DFT results

Formula	Space group	Functional	C$_{33}$ [GPa]	C$_{44}$ [GPa]	Hill-averaged Poisson ratio	v$_L$ (polycrystal) [km s⁻¹]	Aggregate shear-wave velocity V$_S$ [km s⁻¹]	Debye temperature (elastic) [K]
Y$_2$Rh$_3$Si	P6$_3$/mmc, No. 194	DFT (PBEsol)	270.9	43.69	0.309	5.423	2.853	370.7
W3Mo3Al2	R32	DFT (PBEsol)	410.6	158.4	0.268	5.971	3.363	451.4